SrFePO4F2 (#14) / Boltzmann equation in r2SCAN+U (remark: without scattering by spins) / κ_lat anisotropy (most conductive over least conductive direction) at T = 300 K calculated with r2SCAN+U 2.04 / r2SCAN+U phonon thermal conductivity at 300 K in the direction of poorest heat conduction 0.85 W/(m K) / orientation-averaged phonon thermal conductivity at T = 300 K from r²SCAN+U Boltzmann transport calculations 1.28 W/(m K)
LiNiMnO4 (Imma) / Boltzmann equation in r2SCAN+U (remark: without scattering by spins) / κ_lat anisotropy (most conductive over least conductive direction) at T = 300 K calculated with r2SCAN+U 1.44 / r2SCAN+U phonon thermal conductivity at 300 K in the direction of poorest heat conduction 16.45 W/(m K) / orientation-averaged phonon thermal conductivity at T = 300 K from r²SCAN+U Boltzmann transport calculations 20.34 W/(m K)
farringtonite-type Co3(PO4)2 (P21/c) / Boltzmann equation in r2SCAN+U (remark: without scattering by spins) / κ_lat anisotropy (most conductive over least conductive direction) at T = 300 K calculated with r2SCAN+U 1.73 / r2SCAN+U phonon thermal conductivity at 300 K in the direction of poorest heat conduction 2.86 W/(m K) / orientation-averaged phonon thermal conductivity at T = 300 K from r²SCAN+U Boltzmann transport calculations 3.79 W/(m K)
Cr5(PO4)4 (P-1) / Boltzmann equation in r2SCAN+U (remark: without scattering by spins) / κ_lat anisotropy (most conductive over least conductive direction) at T = 300 K calculated with r2SCAN+U 1.4 / r2SCAN+U phonon thermal conductivity at 300 K in the direction of poorest heat conduction 2.94 W/(m K) / orientation-averaged phonon thermal conductivity at T = 300 K from r²SCAN+U Boltzmann transport calculations 3.60 W/(m K)
NiV2O6 (P-1) / Boltzmann equation in r2SCAN+U (remark: without scattering by spins) / κ_lat anisotropy (most conductive over least conductive direction) at T = 300 K calculated with r2SCAN+U 1.47 / r2SCAN+U phonon thermal conductivity at 300 K in the direction of poorest heat conduction 4.65 W/(m K) / orientation-averaged phonon thermal conductivity at T = 300 K from r²SCAN+U Boltzmann transport calculations 5.79 W/(m K)
TiFe2Ba3O8 (#40) / Boltzmann equation in r2SCAN+U (remark: without scattering by spins) / κ_lat anisotropy (most conductive over least conductive direction) at T = 300 K calculated with r2SCAN+U 1.32 / r2SCAN+U phonon thermal conductivity at 300 K in the direction of poorest heat conduction 2.24 W/(m K) / orientation-averaged phonon thermal conductivity at T = 300 K from r²SCAN+U Boltzmann transport calculations 2.65 W/(m K)
NiCu2SiO5 (#12) / Boltzmann equation in r2SCAN+U (remark: without scattering by spins) / κ_lat anisotropy (most conductive over least conductive direction) at T = 300 K calculated with r2SCAN+U 2.5 / r2SCAN+U phonon thermal conductivity at 300 K in the direction of poorest heat conduction 4.40 W/(m K) / orientation-averaged phonon thermal conductivity at T = 300 K from r²SCAN+U Boltzmann transport calculations 7.07 W/(m K)
copper germanate (CuGeO3) (#148) / Boltzmann equation in r2SCAN+U (remark: without scattering by spins) / κ_lat anisotropy (most conductive over least conductive direction) at T = 300 K calculated with r2SCAN+U 1.25 / r2SCAN+U phonon thermal conductivity at 300 K in the direction of poorest heat conduction 3.04 W/(m K) / orientation-averaged phonon thermal conductivity at T = 300 K from r²SCAN+U Boltzmann transport calculations 3.30 W/(m K)
TiMnCa2O6 (#14) / Boltzmann equation in r2SCAN+U (remark: without scattering by spins) / κ_lat anisotropy (most conductive over least conductive direction) at T = 300 K calculated with r2SCAN+U 1.11 / r2SCAN+U phonon thermal conductivity at 300 K in the direction of poorest heat conduction 6.76 W/(m K) / orientation-averaged phonon thermal conductivity at T = 300 K from r²SCAN+U Boltzmann transport calculations 7.06 W/(m K)
zircon-type gadolinium vanadate / Boltzmann equation in r2SCAN+U (remark: without scattering by spins) / κ_lat anisotropy (most conductive over least conductive direction) at T = 300 K calculated with r2SCAN+U 1.24 / r2SCAN+U phonon thermal conductivity at 300 K in the direction of poorest heat conduction 7.48 W/(m K) / orientation-averaged phonon thermal conductivity at T = 300 K from r²SCAN+U Boltzmann transport calculations 8.08 W/(m K) [experiment: thermal conductivity 10.1 W/(m K) (zircon type, along a)]
FeCu2O4 (#74) / Boltzmann equation in r2SCAN+U (remark: without scattering by spins) / κ_lat anisotropy (most conductive over least conductive direction) at T = 300 K calculated with r2SCAN+U 1.18 / r2SCAN+U phonon thermal conductivity at 300 K in the direction of poorest heat conduction 5.27 W/(m K) / orientation-averaged phonon thermal conductivity at T = 300 K from r²SCAN+U Boltzmann transport calculations 5.63 W/(m K)
Ca2CoS3O9 (#2) / Boltzmann equation in r2SCAN+U (remark: without scattering by spins) / κ_lat anisotropy (most conductive over least conductive direction) at T = 300 K calculated with r2SCAN+U 1.41 / r2SCAN+U phonon thermal conductivity at 300 K in the direction of poorest heat conduction 1.55 W/(m K) / orientation-averaged phonon thermal conductivity at T = 300 K from r²SCAN+U Boltzmann transport calculations 1.94 W/(m K)
MoCu2O5 (#12) / Boltzmann equation in r2SCAN+U (remark: without scattering by spins) / κ_lat anisotropy (most conductive over least conductive direction) at T = 300 K calculated with r2SCAN+U 2.86 / r2SCAN+U phonon thermal conductivity at 300 K in the direction of poorest heat conduction 1.17 W/(m K) / orientation-averaged phonon thermal conductivity at T = 300 K from r²SCAN+U Boltzmann transport calculations 1.99 W/(m K)
copper niobate (CuNb2O6) (#60) / Boltzmann equation in r2SCAN+U (remark: without scattering by spins) / κ_lat anisotropy (most conductive over least conductive direction) at T = 300 K calculated with r2SCAN+U 1.53 / r2SCAN+U phonon thermal conductivity at 300 K in the direction of poorest heat conduction 3.35 W/(m K) / orientation-averaged phonon thermal conductivity at T = 300 K from r²SCAN+U Boltzmann transport calculations 4.47 W/(m K)
olivine lithium iron phosphate / Boltzmann equation in r2SCAN+U (remark: without scattering by spins) / κ_lat anisotropy (most conductive over least conductive direction) at T = 300 K calculated with r2SCAN+U 1.79 / r2SCAN+U phonon thermal conductivity at 300 K in the direction of poorest heat conduction 2.34 W/(m K) / orientation-averaged phonon thermal conductivity at T = 300 K from r²SCAN+U Boltzmann transport calculations 3.27 W/(m K)
BiNiO3 (P-1) / Boltzmann equation in r2SCAN+U (remark: without scattering by spins) / κ_lat anisotropy (most conductive over least conductive direction) at T = 300 K calculated with r2SCAN+U 1.47 / r2SCAN+U phonon thermal conductivity at 300 K in the direction of poorest heat conduction 2.62 W/(m K) / orientation-averaged phonon thermal conductivity at T = 300 K from r²SCAN+U Boltzmann transport calculations 3.18 W/(m K)
bismuth chromite (BiCrO3) (#62) / Boltzmann equation in r2SCAN+U (remark: without scattering by spins) / κ_lat anisotropy (most conductive over least conductive direction) at T = 300 K calculated with r2SCAN+U 1.14 / r2SCAN+U phonon thermal conductivity at 300 K in the direction of poorest heat conduction 1.76 W/(m K) / orientation-averaged phonon thermal conductivity at T = 300 K from r²SCAN+U Boltzmann transport calculations 1.86 W/(m K)
CuMg4O10As2 (#2) / Boltzmann equation in r2SCAN+U (remark: without scattering by spins) / κ_lat anisotropy (most conductive over least conductive direction) at T = 300 K calculated with r2SCAN+U 1.95 / r2SCAN+U phonon thermal conductivity at 300 K in the direction of poorest heat conduction 4.44 W/(m K) / orientation-averaged phonon thermal conductivity at T = 300 K from r²SCAN+U Boltzmann transport calculations 6.91 W/(m K)
Ni2Te3O8 (C2/c) / Boltzmann equation in r2SCAN+U (remark: without scattering by spins) / κ_lat anisotropy (most conductive over least conductive direction) at T = 300 K calculated with r2SCAN+U 1.28 / r2SCAN+U phonon thermal conductivity at 300 K in the direction of poorest heat conduction 3.34 W/(m K) / orientation-averaged phonon thermal conductivity at T = 300 K from r²SCAN+U Boltzmann transport calculations 3.68 W/(m K)